At the LDA level, orthorhombic ErSeBr [Pmmn, no. 59] (remark: not the ground state) shows a largest spin moment on one atom of 2.633 μB.
At the LDA level, tetragonal LiYO2 [P4/nmm, no. 129] (on the lattice of LiBiO2) (remark: doubtful) shows a hole mass (harmonic mean over directions) of 3.013 m_e.
At the HSE06 level, monoclinic GaAsO4 [P2_1/c, no. 14] (on the lattice of ScAsO4) shows a theoretical band gap of 1.80 eV.
According to rVV10, Pt2SSeTe2 [R3m] has a formation energy of -0.02 eV per atom.
According to AM05, monoclinic LuSc3C3 [Cc, no. 9] (remark: doubtful: it includes the strain energy of another functional's geometry) has a formation energy of -0.50 eV per atom.
According to r2SCAN, orthorhombic Cr2ZrTi2CN4 [Imm2, no. 44] has a net magnetic moment of 0.50 μB per atom.
At the optB86b-vdW level, tetragonal Cs2ScI5 [P4/mmm, no. 123] (+1.5% uniaxial strain along [001]) (remark: doubtful) shows a hole mass (harmonic mean over directions) of 0.953 m_e.
According to PBEsol+D3(BJ), Rb2Al2As2O [C2/m] (remark: doubtful) has a hole mass (harmonic mean over directions) of 0.495 m_e.
According to MS-PBEl, Nb5Ir7 [Pmm2] (+3.6% biaxial strain in the (001) plane) has a density of states within about 0.4 eV of the Fermi level of 0.771 states/eV per atom.
According to r2SCAN, tetragonal Zr5Se4 [I4/m, no. 87] (+2% uniaxial strain along [110]) has a density of states within about 0.2 eV of the Fermi level of 0.611 states/eV per atom, an energy relative to the unstrained cell of 2.062 meV/atom and a uniaxial stress, positive in tension of 1.454 GPa.
At the PBEsol level, hexagonal TiNi7 [P-6m2, no. 187] shows a bulk modulus of 221 GPa.
At the r2SCAN level, orthorhombic Sr3LiPd3 [Cmcm, no. 63] shows a volume of 25.4 Å³ per atom.